First-principles data

Within MACE-MPA-0 (machine-learned potential), Nb2VMn3Al6 (Imm2) is found to have a formation enthalpy of -0.21 eV per atom.
Within r2SCAN+rVV10, Ca2Au2CoNiP4 (C222, orthorhombic) (remark: doubtful: it includes the strain energy of another functional's geometry) is found to have a formation enthalpy of -0.56 eV per atom.
Within HSE06+D3(BJ), Nb4S5Se3 (P3m1, trigonal) is found to have a formation enthalpy of -1.14 eV per atom.
LiCdSeI (R3m, rhombohedral) was studied in hybrid DFT (HSE06), where its formation enthalpy equals -1.05 eV per atom.
PtGe3S4Se2Te2 (P1, triclinic) was studied in r2SCAN+D3(BJ), where its formation enthalpy equals -0.27 eV per atom.
Within mBEEF, PdNi2InSb (P3m1) is found to have a formation enthalpy of -0.33 eV per atom.
In7Al (Fm-3m, cubic) was studied in DFT (r2SCAN), where its formation enthalpy equals 0.08 eV per atom.
Within PET-OMat-S (machine-learned potential), TaW2MoSi8 (Pmmm) is found to have a formation enthalpy of -0.39 eV per atom.
Within DFT (r2SCAN), Zn2SiO4 (Cmmm, orthorhombic) is found to have a formation enthalpy of -2.06 eV per atom. In experiments on Zn2SiO4 (willemite, R-3), the formation enthalpy is -1644 kJ/mol (298 K).
Within TM, Ni2Ru3 (R-3m, rhombohedral) (remark: doubtful: it includes the strain energy of another functional's geometry) is found to have a formation enthalpy of 0.18 eV per atom.
MgZn3Te4 (R3m, rhombohedral) was studied in r2SCAN+rVV10, where its formation enthalpy equals -0.64 eV per atom.
Within DFT (r2SCAN), BiSbNb2O8 (P-1, triclinic) is found to have a formation enthalpy of -2.28 eV per atom.